Computed values

the aqueous cleavage of the Zn-O bond of Zn(OH)(H2O)2-OIn(OH)2(H2O) (a cluster model of an oxide of In, Ga, Zn or Sn, such as IGZO or ITO) by HF with H3O⁺, 3 further explicit waters, etchant at 1 mol/L, its parts already together, a path on which the metal first binds the new group | PBE0-D3(BJ)/SMD//B3LYP-D4 (remark: this method missed its lab check; the metal has fewer neighbors than in many solids, so may react far more easily than its film; the metal may hold too few waters; ωB97M-V's barriers on metals are below measured ones; forms with a further bridge, which can be much lower, were left out) | overall free-energy barrier ΔG‡ (25 °C, largest climb from the reactants or any earlier minimum): 27.7 kJ mol⁻¹ | decadic logarithm of the Eyring–Polanyi rate per bond in s⁻¹ at 25 °C with the pre-formed etchant complex at 1 mol dm⁻³: 7.9
diamond cubic Si in Fd-3m, Sn on Si's site next to interstitial C, net spin 0 μB at charge 0 and 1 μB at charge -1 | DD-r2SCAN + one-dimensional multiphonon theory with HSE06 coupling (remark: such values missed their lab check badly, and real capture can be far faster) | electron trapping cross-section at 300 K, direct multiphonon mechanism, trap charge 0 before capture: 4.1e-14 cm²
Ta at the Σ5 symmetric tilt GB in bcc W with boundary plane (210) and tilt axis [001], replacing W, 1.11 solute atoms per nm² | PBEsol + SOC + Landauer transport (remark: the same calculation in r2SCAN missed its lab check on pure metals' clean boundaries; may not be converged) | solute-induced increase in specific grain boundary resistance: 0 fΩ m² | specific resistance: 1.59 fΩ m² | average reflection probability R: 55.7 % | Landauer conductance per unit cross-sectional area: 0.3506 ×10¹⁵ S/m²
gas-phase reaction [Ca(NH2)2]2 → 2 Ca(NH2)2 | a collision-limit estimate on r2SCAN-D4//PBE0-D3(BJ) (remark: not checked against measurements) | upper-limit estimate of log10(k∞ / s⁻¹) at T = 200 °C: -13.0 | upper-limit estimate of log10(k∞ / s⁻¹) at T = 300 °C: -7.5 | upper-limit estimate of log10(k∞ / s⁻¹) at T = 400 °C: -3.6
gaseous Al(EtCp)Me2, name: (ethylcyclopentadienyl)dimethylaluminium | binary-encounter-Bethe (BEB) theory on G0W0 levels//ωB97X-D3(BJ) (remark: not checked against measurements) | total EI cross section (70 eV): 27.7 Å² | total EI cross section (100 eV): 26.6 Å² | total EI cross section (200 eV): 20.6 Å² | total EI cross section (500 eV): 11.9 Å² | total EI cross section (1000 eV): 7.13 Å²
ferroelectric orthorhombic HfO2, F–Sc complex (F_O–Sc_Hf), charge -1, spin 1/2, on the O site with 3 Hf at a mean 2.10 Å, about C1 symmetry, nucleus: Hf with 7 O at 2.04 to 2.26 Å, 3.25 Å from the atom with the most spin | r2SCAN on HSE06 geometries (remark: hardly checked against measurements for such a metal; this charge is never the stable one; the electron may be partly the host's own; the orbital term is left out, and may be large; the isotropic part lacks core polarization) | A_iso(¹⁷⁷Hf): -4.80 MHz | ¹⁷⁷Hf dipolar HFC A_dip (A∥ = A_iso + 2A_dip): 7.24 MHz
Mo(110) (clean surface), ordered monolayer of the thiol C7H8S (R-SH → RS* + ½ H2, R = benzyl), molecular coverage 4.77 nm⁻², 2 per periodic cell | r2SCAN+rVV10 on rev-vdW-DF2 geometries (remark: this kind of calculation missed its lab check; such changes were mostly too negative) | overlayer-induced change in work function ΔW: -1.71 eV
Ru in P63/mmc, #194, randomly distributed substitutional Ta on Ru sites, 3.1 defects per 100 lattice sites | r2SCAN on PBEsol geometries | approximate relative contribution of ruthenium to the PDOS at EF: 98 % | approximate relative contribution of tantalum to the PDOS at EF: 2 %
adsorbed SiBr4 on the Si-terminated (110) surface of Mo3Si at a preadsorbed Si coverage of 11.8 atoms nm⁻², surface cell area 1.35 nm² | rev-vdW-DF2 | length of the longest Br-Si bond within the adsorbed species: 2.22 angstrom
amorphous indium-gallium oxide (3:1 In:Ga), In atom (neighbours O at 2.12, 2.12, 2.14, 2.14 and 2.18 Å; nearest metal Ga at 3.27 Å; 2.84 Å from the defect) at interstitial H (charge +1; as a hydroxyl; nearest metals In at 2.4 Å, In at 2.6 Å, Ga at 2.8 Å, In at 2.8 Å and In at 3.0 Å) | r2SCAN ΔSCF (remark: not checked against measurements; a learned potential made the glass; includes a lasting rearrangement of the glass; without the cell's charged background, about 0.2 eV higher per unit of positive charge) | In 3d chemical shift in binding energy, referenced to the average of all In sites in the defect-free film: 0.01 eV
reaction AlH2Br* → AlHBr* + H* on Al-terminated D023-ZrAl3(110) | RPBE//rev-vdW-DF2 | energy barrier for the surface reaction from the adsorbed initial state: 0.34 eV | transition-state energy relative to the gas-phase reactant: -1.38 eV
HBr/m-WO3(001) at a coverage of 1.8 HBr per nm², starting from the clean surface, 1.08 nm² surface cell | r2SCAN+rVV10 | shift of the vacuum level from the unmodified surface, relative to the potential deep in the slab: -0.01 eV
β-Si3N4(0001) with 6.0 NH2 and 6.0 NH per nm², band of the free N-H stretch of hydrogen-bonded NH2 bonded to Hf and Si (one mode per cell) at the reacting site before the step N-HfCl2(NH2)* + NH3 → N-HfCl(NH2)2* + HCl (earlier: HfCl4 binds at N-H and loses Cl as HCl, then NH3 replaces the grafted group's Cl with NH2, releasing HCl), 1.5 nm² cell | r2SCAN+rVV10 (remark: not checked against measurements) | IR intensity per cell with the field normal to the surface: 11 km/mol
splitting of surface-bound SiH3N(CH3)2 into adsorbed SiH2N(CH3)2 and one hydrogen adatom on the silicon-terminated (112) face of tetragonal MoSi2 precovered with 14.5 fluorine atoms per square nanometer, surface cell area 1.24 nm² | harmonic transition-state theory on RPBE//rev-vdW-DF2 (remark: the layer has a lower arrangement that the search missed; the barrier may be too high, as the path starts above the reactants' lowest state; the surface itself rearranges; the layer rearranges into a higher form than its reference, and a lower one may exist; may include a further rebuilding of the surface; may be too fast, as any rise to the separated fragments isn't counted) | decadic logarithm of the reactive sticking coefficient at 300 °C in the absence of blocking by the layer: -20.6
amorphous In-Ga-Zn oxide (In:Ga:Zn = 2:1:1), Ga atom (bonded to 5 O; 3.96 Å from the defect) at interstitial H (charge -1; as a hydroxyl; nearest metals In at 2.4 Å, Ga at 2.5 Å, In at 2.8 Å, In at 2.8 Å and In at 3.2 Å) | HSE06 on r2SCAN geometries (remark: such values missed their lab check; a learned potential made the glass; it may ionize in a larger cell; metals trap two of the electrons, and in HSE06 such forms are almost never as stable as charge +1; includes a lasting rearrangement of the glass) | nuclear quadrupole coupling constant C_Q of ⁷¹Ga: 16.2 MHz
monoclinic ZrO2, N–Ti complex (N_O–Ti_Zr), charge +3, at a 3-fold site of O, C1 symmetry, local vibrational mode: the only one | RPBE at r2SCAN's lattice (remark: its lab check passed, but had no case like this) | harmonic wavenumber: 902 cm⁻¹
the aqueous cleavage of the Si-Ge bond of Si(OH)2F-GeH3 (a cluster model of SiGe) by F⁻, 3 further explicit waters, etchant at 1 mol/L, associative path | ωB97M-V/SMD//B3LYP-D4 (remark: this method missed its lab check; ωB97M-V's barriers for Ge and SiGe are far above those from measured etch rates) | overall free-energy barrier ΔG‡ (25 °C, largest climb from the reactants or any earlier minimum): 30.8 kJ mol⁻¹ | lg(k/s⁻¹) per bond from Eyring theory at 25 °C and c(etchant) = 1 mol/L: 7.4 | log k2 (Eyring, per bond, k2 in M⁻¹ s⁻¹, 25 °C, infinite dilution): 7.4
amorphous indium-gallium oxide (1:1 In:Ga), O atom (neighbours Ga at 1.83 Å (which has 4 O), Ga at 1.86 Å (5 O), In at 2.16 Å (6 O)), defect-free, melt-quenched sample 6 | DFT (r2SCAN) (remark: not checked against measurements; a learned potential made the glass) | initial-state O 1s binding energy relative to the average for oxygen in the defect-free film: 0.21 eV
anatase TiO2 (I41/amd) with Sn on 1.56% of the Ti sites (4.6×10²⁰ cm⁻³), periodic array of neutral dopants, at the undoped r2SCAN lattice, site symmetry -42m | DFT (r2SCAN) (remark: not checked against measurements) | average distance from Sn to its nearest neighbors: 2.027 angstrom | smallest first-neighbour distance around tin: 2.009 angstrom | maximum Sn–ligand bond length: 2.062 angstrom | distance of Sn from the ideal lattice position: 0.00 angstrom | average first-shell distance around the replaced atom in the undoped lattice: 1.951 angstrom
quartz (SiO2) in P3221, #154, Hf–N complex (Hf_Si–N_O), charge +1, spin 1, about C1 symmetry, nucleus: O with 1 Si at 1.61 Å and 1 Hf at 1.88 Å, 2.86 Å from the atom with the most spin | r2SCAN on HSE06 geometries (remark: in a test radical the isotropic part was over 25% off the all-electron value) | ¹⁷O isotropic hyperfine coupling constant: -2.34 MHz | anisotropic ¹⁷O hyperfine coupling constant b (A∥ = a + 2b): -1.84 MHz
zincblende AlAs, O–vacancy complex (O_As–Va_Al), charge -2, C3v symmetry, atom: the defect's O, with 3 Al as neighbours | DFT (r2SCAN) | largest principal self-force constant with all other atoms frozen: 10.4 eV/Å² | on-site IFC (intermediate axis, other atoms fixed): 10.4 eV/Å² | self-force constant along the softest principal axis with the rest of the lattice frozen: 5.91 eV/Å²
MoC in P-6m2, #187, vanadium replacing Mo, chemical potentials bounded by the elemental phases or spontaneous vacancy formation, competing compounds not considered | RPBE on r2SCAN geometries (remark: not checked against measurements) | heat of solution of bulk vanadium at the Mo-rich limit: 0.07 eV | heat of solution of bulk vanadium at the C-rich limit: -0.29 eV
amorphous indium-zinc oxide (2:1 In:Zn), O atom (bonded to 3 In and 1 Zn; 3.34 Å from the defect) at an O vacancy with one H 2.8 Å away (charge -1; as H on metal; the missing O was bonded to 3 In; the metals nearest to the vacant site are In at 1.4 Å, Zn at 2.0 Å, Zn at 2.4 Å, In at 2.5 Å and Zn at 3.2 Å) | DFT (r2SCAN) (remark: such values missed their lab check; a learned potential made the glass; the structure isn't a minimum in HSE06; it may ionize in a larger cell; metals trap two of the electrons, and in HSE06 such forms are almost never as stable as charge +1) | ¹⁷O NMR quadrupolar coupling parameter C_Q: 1.94 MHz | ηQ: 0.65
NbAl3 in I4/mmm, #139, Co replacing Nb (Co_Nb) | optB86b-vdW on r2SCAN geometries (remark: not checked against measurements) | Co impurity formation energy, referenced to bulk Co and bulk Nb: 1.53 eV
Ru2Al3 in I4/mmm, #139, migration of the Br interstitial | DFT (r2SCAN) (remark: not checked against measurements; the small cell strains the interstitial, raising its energy; the small cell strains the saddle, raising its energy; reaching this path from the most stable site may cost more) | migration barrier for 3D diffusion without ZPE correction: 3.19 eV | 3D migration energy barrier Em with zero-point correction: 3.18 eV
AlN(10-10) with each surface Al terminated by one F and each surface N by one H, etch step *Al + *NH + HF(g) + HF(g) → *Al-F + *NH-H + HF(g) (HF splitting its H-F bond over Al and NH, with a second HF as the proton's relay), 0.93 nm² surface cell | HSE06-D3(BJ)//r2SCAN+rVV10 (remark: the saddle covers only a later part of the step) | computed gap between the highest occupied and lowest unoccupied levels of the thin slab at the TS, including surface states: 5.98 eV
rock-salt MgO supercell with 1 of its 16 Mg atoms replaced by Cd, stress-free, space group Im-3m | HSE06 on r2SCAN+rVV10 geometries (remark: not checked against measurements) | computed E_gap: 5.75 eV
hydrogen-passivated Si0.5Ge0.5(100)-2×1 surface with a single H bonded to every dimer atom, etch step (*Si)GeH3 + *Ge-H → *Si + *Ge + GeH4(g) (GeH4 leaving, with a neighbour's H; once the site has reacted with 2 H2), at the germanium atom originally bound to hydrogen at 1.53, 1.53 and 1.54 Å and to silicon at 2.40 Å, with the 2.40 Å bond being cleaved, 1.22 nm² slab model | HSE06-D3(BJ)//r2SCAN+rVV10 (remark: r2SCAN+rVV10 missed its lab check on barriers; may include the relief of strain in an etched pit; one random arrangement of the alloy) | reverse barrier from the adsorbed products: 0.53 eV
the gas-phase dissociation Ni(allyl)(hfac) → Ni(hfac) + allyl, hfac: hexafluoroacetylacetonato | ωB97M-V//ωB97X-D3(BJ) (remark: not checked against measurements) | bond dissociation energy at 0 K: 2.43 eV
otherwise H-covered 3C-SiC(001)-2×1, reaction Al(CH3)3(g) → Al(CH3)2* + CH3* (dissociative adsorption) at the two atoms of one dimer (bare Si and bare Si), 1.52 nm² cell | HSE06-D3(BJ)//r2SCAN+rVV10 (remark: not checked against measurements) | reactant adsorption energy (negative if bound): -1.43 eV | ΔE_rxn from the separated reactants to the product: -3.72 eV
one Sr atom on defect-free freestanding single-layer 1T-SnS2 | RPBE on r2SCAN+rVV10 geometries (remark: the same calculation in r2SCAN+rVV10 missed its lab check; may not be converged; at its deepest site an atom of Sn is displaced; a lower state that displaces an atom of the sheet isn't counted) | −ΔE_ads at the most stable site, relative to the free atom: 3.32 eV
ordered Hf0.5Zr0.5O2 in Pc, #7, Al–Ta complex (Al_Zr–Ta_Hf), alloy with ordered site occupancies, energetically preferred defect structure taken separately for each charge | hybrid DFT (HSE06) (remark: the supercell may bias an open shell's anisotropy; not checked against measurements) | minimum principal component of the elastic dipole tensor, charge state -1, Fermi level at the valence band maximum (positive for expansion): -13.4 eV | intermediate principal value of the elastic dipole tensor (positive = expansive) for charge state -1, Fermi level at the VBM: -6.8 eV | largest eigenvalue of the defect force-dipole tensor at charge -1, with the Fermi level at the valence band edge (positive when the defect expands the lattice): -0.6 eV